Simulation summary

r²SCAN+rVV10 run on phosphosilicate glass (PSG) with P:Si = 1:8 (Si32P4O74 model), one NH3 molecule, within a ring of 8 Si, 1 P and 9 O at a single cell's bottleneck, centred 1.62 Å from the nearest atom of the undeformed glass, tightest contact 1.88 Å between N and Si (remark: not checked against measurements; the glass is a bond-switching model; a lower path may be missing) finished: ETS − E_gas for permeation (TS: highest point of the easiest path through the glass, gas: free-gas reference state) = 0.34 eV, Ea for diffusion (highest transition state on the easiest route through the glass vs. the most stable site) = 1.08 eV, zero-point energy (ZPE) correction to the energy barrier for permeation = 0.17 eV
rev-vdW-DF2 on r²SCAN+rVV10 geometries run on organosilica glass (SiCOH) with equimolar CH3 and Si (model composition Si22C22O33H66), one CH4 molecule, one amorphous cell, at the diffusion path's bottleneck, nearest atom 1.79 Å from its center in the gas-free matrix, minimum penetrant–matrix distance H–O 2.25 Å (remark: not checked against measurements; the glass is a bond-switching model; one of the path's saddles is unconfirmed, so the barrier may be too low; a lower path may be missing) finished: ETS − E_gas for permeation (TS: highest point of the easiest path through the glass, gas: free-gas reference state) = 0.43 eV, Ea for diffusion (highest transition state on the easiest route through the glass vs. the most stable site) = 0.73 eV
rev-vdW-DF2 on r²SCAN+rVV10 geometries run on porous low-k organosilicate glass (SiCOH) with two methyl groups per three Si atoms (simulated as Si27C18O45H54), one H2O molecule, at the migration bottleneck of one glass model, centred 2.4 Å from the nearest atom before gas insertion, tightest contact 2.32 Å from guest H to host H (remark: the same calculation in r2SCAN+rVV10 missed its lab check on average over such films; the glass is a bond-switching model; one of the path's saddles is unconfirmed, so the barrier may be too low; a lower path may be missing) finished: ETS − E_gas for permeation (TS: highest point of the easiest path through the glass, gas: free-gas reference state) = -0.18 eV, Ea for diffusion (highest transition state on the easiest route through the glass vs. the most stable site) = 0.26 eV
rev-vdW-DF2 on r²SCAN+rVV10 geometries run on organosilicate glass (SiCOH) with one methyl group to three Si (modelled as Si30C10O55H30), one He atom, at one cell's bottleneck, centred 2.08 Å from the nearest atom of the undisturbed glass, closest contact He to H 2.19 Å (remark: not checked against measurements; the glass is a bond-switching model) finished: ETS − E_gas for permeation (TS: highest point of the easiest path through the glass, gas: free-gas reference state) = 0.03 eV, Ea for diffusion (highest transition state on the easiest route through the glass vs. the most stable site) = 0.08 eV
PBE0-D3(BJ) on r²SCAN+rVV10 geometries run on hydrogenated amorphous silicon carbonitride (SiCN:H) with 39% H (modelled as Si36N22C28H54), one H2O molecule (remark: not checked against measurements; the glass is a bond-switching model; for the intact gas, which may also react with the glass) finished: activation energy for permeation, from the gas phase to the top of the easiest path through the glass (median of 5 cells) = 0.01 eV, overall diffusion barrier along the optimal minimum-energy path (MEP) through the glass, referenced to the lowest-energy site (5-cell median) = 0.65 eV
r²SCAN+rVV10 run on amorphous SiO2 of low density, one CH4 molecule (remark: not checked against measurements; the glass is a bond-switching model) finished: activation energy for permeation, from the gas phase to the top of the easiest path through the glass (median of 5 cells) = 0.09 eV, activation energy for permeation with ZPE correction (peak of the most favourable route through the glass, measured from the free gas, median across 5 cells) = 0.16 eV, overall diffusion barrier along the optimal minimum-energy path (MEP) through the glass, referenced to the lowest-energy site (5-cell median) = 0.43 eV, migration energy Em including zero-point energy (highest point of the easiest path across the glass, relative to the most stable site, 5-cell median) = 0.47 eV
rev-vdW-DF2 on r²SCAN+rVV10 geometries run on hybrid organosilica glass (SiCOH) with CH2 substituted for one in four bridging oxygens (simulation cell Si32C16O48H32), one HCl molecule (remark: not checked against measurements; the glass is a bond-switching model; in some cells the top is approximate, as no saddle converged, or what the saddle joins is unconfirmed, or the barrier is only a lower bound for its path, or a lower path may be missing) finished: activation energy for permeation, from the gas phase to the top of the easiest path through the glass (median of 5 cells) = 0.80 eV, overall diffusion barrier along the optimal minimum-energy path (MEP) through the glass, referenced to the lowest-energy site (5-cell median) = 1.24 eV
PBE0-D3(BJ) on r²SCAN+rVV10 geometries run on a-BN (sp²), one He atom, diffusion bottleneck of a single cell, in an B9N9 ring, centered 2.19 Å from the closest atom of the guest-free glass, closest contact d(He–N) = 2.30 Å (remark: not checked against measurements; the glass is a bond-switching model) finished: ETS − E_gas for permeation (TS: highest point of the easiest path through the glass, gas: free-gas reference state) = 0.30 eV, Ea for diffusion (highest transition state on the easiest route through the glass vs. the most stable site) = 0.34 eV